Computed values

the indium gallium aluminum phosphide InGa<sub>2</sub>Al<sub>3</sub>P<sub>6</sub> (space group P-4m2, tetragonal) was studied in r2SCAN, where its computed largest E<sub>g</sub> near the Fermi energy equals 1.874 eV and its computed E<sub>LUMO</sub> − E<sub>HOMO</sub> equals 1.874 eV.

In3Ga3P4As2 (space group Pmm2) was studied in vdW-DF-cx, where its computed largest E<sub>g</sub> near the Fermi energy equals 0.404 eV and its computed E<sub>LUMO</sub> − E<sub>HOMO</sub> equals 0.404 eV.

A neutral Sn vacancy in BaSn2O3 (space group Pnna) (24-atom cell) was studied in HSE06 (remark: doubtful), where its computed largest E<sub>g</sub> near the Fermi energy equals 0.587 eV, its M<sub>tot</sub> per cell equals 0.500 Bohr magnetons and its largest local spin magnetic moment μ<sub>spin</sub> equals 0.058 Bohr magnetons.

Within r2SCAN, a neutral Se vacancy (site 4 of 4) in Pb7SSe4Te2 (space group I4mm) (28-atom cell) is found to have a computed largest E<sub>g</sub> near the Fermi energy of 0.371 eV and a computed E<sub>LUMO</sub> − E<sub>HOMO</sub> of 0.371 eV.

Within B3LYP, V<sub>C</sub> (q = 0) (site 2 of 3) in Si<sub>6</sub>C<sub>5</sub>Ge (space group C222, orthorhombic) (72-atom cell) is found to have a computed largest E<sub>g</sub> near the Fermi energy of 1.381 eV and a computed E<sub>LUMO</sub> − E<sub>HOMO</sub> of 1.381 eV.

Within revPBE0, Hg<sub>4</sub>Zn<sub>2</sub>Se<sub>3</sub>Te<sub>3</sub> (space group Pm, monoclinic) is found to have a computed largest E<sub>g</sub> near the Fermi energy of 0.727 eV and a computed E<sub>LUMO</sub> − E<sub>HOMO</sub> of 0.727 eV.

Cs2TaSBr5 (space group I4mm) was studied in HSE06, where its computed largest E<sub>g</sub> near the Fermi energy equals 2.889 eV and its computed E<sub>LUMO</sub> − E<sub>HOMO</sub> equals 2.889 eV.

W<sub>Al</sub> (site 1 of 4) in kyanite (Al<sub>2</sub>SiO<sub>5</sub>) (1 in 8) was studied in r2SCAN, where its computed largest E<sub>g</sub> near the Fermi energy equals 3.058 eV and its computed E<sub>LUMO</sub> − E<sub>HOMO</sub> equals 2.088 eV. In the lab, undoped Al2SiO5 (kyanite, P-1) shows a band gap of 9.4 eV (300 K, normal-incidence specular reflectance).

Within AK13, Cd<sub>4</sub>Hg<sub>3</sub>S<sub>6</sub>Se (space group P1, triclinic) is found to have a computed largest E<sub>g</sub> near the Fermi energy of 1.398 eV and a computed E<sub>LUMO</sub> − E<sub>HOMO</sub> of 1.398 eV.

Li<sub>i</sub> (q = 0) in Ga<sub>3</sub>AlP<sub>2</sub>As<sub>2</sub> (space group Pm, monoclinic) (32-atom cell) was studied in HSE06, where its computed largest E<sub>g</sub> near the Fermi energy equals 1.990 eV and its computed E<sub>LUMO</sub> − E<sub>HOMO</sub> equals 0.000 eV.

A neutral K interstitial in KNa2BiBr6 (space group R3) (30-atom cell) was studied in LC-ωPBE (remark: doubtful), where its computed largest E<sub>g</sub> near the Fermi energy equals 6.399 eV.

Within revM06, As<sub>Po</sub> in Ba<sub>2</sub>CdPoO<sub>6</sub> (space group Fm-3m, cubic) (1 in 4) (remark: doubtful: the moment doesn't fit the electron count, so bands are partly filled on this k-mesh) is found to have a computed largest E<sub>g</sub> near the Fermi energy of 1.551 eV, a computed E<sub>LUMO</sub> − E<sub>HOMO</sub> of 0.000 eV, a M<sub>tot</sub> per cell of 0.500 Bohr magnetons and a largest local spin magnetic moment μ<sub>spin</sub> of 0.122 Bohr magnetons.